First-principles data

At the r2SCAN meta-GGA level, orthorhombic ZrTaNbN₃ (Imm2) shows a longest distance from N to its first shell of neighbours of 2.391 Å.

According to rev-vdW-DF2, orthorhombic AlBN₂ (Amm2) (at 4 GPa) has a longest distance from N to its first shell of neighbours of 1.557 Å and a change in volume of -8.374 %.

According to r2SCAN meta-GGA, Ti3N2O3 (Cm) (-0.5% biaxial strain in the (010) plane) has a longest distance from N to its first shell of neighbours of 2.106 Å and a strain normal to the (010) plane of 0.398 %.

At the r2SCAN meta-GGA level, Hf3Nb4C3N4 (Cm) (-0.5% uniaxial strain along [010]) shows a longest distance from N to its first shell of neighbours of 2.350 Å and a mean transverse strain of 0.112 %.

According to GGA-PBEsol, GaB2N3 (Imm2) (-1.6% biaxial strain in the (001) plane) has a longest distance from N to its first shell of neighbours of 1.618 Å and a strain normal to the (001) plane of 1.062 %.

According to GGA-PBEsol, monoclinic ordered Ge₂.₅Si₀.₅N₄ (Pm) (-1% uniaxial strain along [010]) has a longest distance from N to its first shell of neighbours of 1.873 Å and a mean transverse strain of 0.205 %.

According to GGA-PBEsol, Ti2N2S (Cmc21) (at 4 GPa) has a longest distance from N to its first shell of neighbours of 1.890 Å and a change in volume of -9.329 %.

At the PBE+D3(BJ) level, monoclinic AlB₇N₈ (Cm) (at 4 GPa) shows a longest distance from N to its first shell of neighbours of 1.537 Å and a change in volume of -11.64 %.

At the GGA-PBE level, alpha-LiSiNO shows a longest distance from N to its first shell of neighbours of 1.774 Å.

According to GGA-PBE, orthorhombic Nb₂CN (Pmm2) has a longest distance from N to its first shell of neighbours of 2.268 Å.

According to GGA-PBEsol, orthorhombic Sc₂InN₃ (Immm) (+1.2% biaxial strain in the (001) plane) has a longest distance from N to its first shell of neighbours of 2.335 Å and a strain normal to the (001) plane of -0.657 %.

According to r2SCAN+rVV10, monoclinic AlB₂N₃ (C2/m) (at 1 GPa) has a longest distance from N to its first shell of neighbours of 1.508 Å and a change in volume of -2.579 %.

According to GGA-PBE, orthorhombic YScAl₂N₄ (Pmm2) (-2% biaxial strain in the (001) plane) has a longest distance from N to its first shell of neighbours of 2.356 Å and a strain normal to the (001) plane of 0.938 %.

At the r2SCAN meta-GGA level, Au4N3Br2Cl (C2) (+1.5% uniaxial strain along [100]) shows a longest distance from N to its first shell of neighbours of 2.077 Å and a mean transverse strain of -0.478 %.

According to GGA-PBEsol, monoclinic Ga₃P₂N (Cc) (+2% uniaxial strain along [100]) has a longest distance from N to its first shell of neighbours of 2.034 Å and a mean transverse strain of -0.461 %.

At the r2SCAN meta-GGA level, monoclinic ordered Sc₀.₆Al₀.₄N (C2/m) (+1.5% biaxial strain in the (100) plane) shows a longest distance from N to its first shell of neighbours of 2.316 Å and a strain normal to the (100) plane of -0.662 %.

At the GGA-PBE level, orthorhombic ordered Sn₀.₅Ge₀.₅N (Ima2) (-1.5% biaxial strain in the (010) plane) shows a longest distance from N to its first shell of neighbours of 1.912 Å and a strain normal to the (010) plane of 0.916 %.

At the GGA-PBE level, TaNb2N3 (C2/m) (at 7.5 GPa) shows a longest distance from N to its first shell of neighbours of 2.271 Å and a change in volume of -2.281 %.

According to GGA-PBE, monoclinic W₃Mo₂CrN₆ (C2/m) (-1.2% biaxial strain in the (001) plane) has a longest distance from N to its first shell of neighbours of 2.238 Å and a strain normal to the (001) plane of 0.869 %.

According to r2SCAN meta-GGA, monoclinic SnGe₂N₄ (P2₁/m) (-1.5% biaxial strain in the (100) plane) has a longest distance from N to its first shell of neighbours of 2.046 Å and a strain normal to the (100) plane of 1.436 %.

At the r2SCAN meta-GGA level, orthorhombic Ta₃N₅ (tantalum(V) nitride) (Imm2) (+3% biaxial strain in the (001) plane) shows a longest distance from N to its first shell of neighbours of 2.390 Å and a strain normal to the (001) plane of -1.203 %.

At the GGA-PBEsol level, monoclinic InGa₅N₆ (Cm) (-0.5% biaxial strain in the (001) plane) shows a longest distance from N to its first shell of neighbours of 2.127 Å and a strain normal to the (001) plane of 0.340 %.

At the r2SCAN meta-GGA level, TaVN2 (Amm2) (+0.8% biaxial strain in the (001) plane) shows a longest distance from N to its first shell of neighbours of 2.214 Å and a strain normal to the (001) plane of -0.436 %.

At the GGA-PBEsol level, monoclinic In₅GaNAs₅ (Cm) (-0.75% uniaxial strain along [001]) shows a longest distance from N to its first shell of neighbours of 1.980 Å and a mean transverse strain of 0.251 %.